Computed values

compound  symmetry  case  method  independent-particle refractive index in the long-wavelength limit  independent-particle birefringence Δn in the long-wavelength limit  expt.
ZnGaAsS  R3m  gap: own, wavelength: 589, thickness: 500  r2SCAN with independent particles and r2SCANh's gap, at long wavelengths  2.72  0.087  -
YAsTe  Pnma  gap: own, wavelength: 589, thickness: 500  r2SCAN with independent particles and r2SCANh's gap, at long wavelengths  4.06  0.562  -
monoclinic zirconium oxide  P21/c  gap: HSE06, wavelength: 589, thickness: 500  r2SCAN with independent particles and HSE06's gap, at long wavelengths  2.112  0.079  refractive index = 2.2 (baddeleyite, at 589 nm), size of the birefringence = 0.07 (baddeleyite, greatest minus least index)
CuNbO3  C2/m  gap: HSE06, wavelength: 589, thickness: 500  r2SCAN with independent particles and HSE06's gap, at long wavelengths  2.262  0.205  -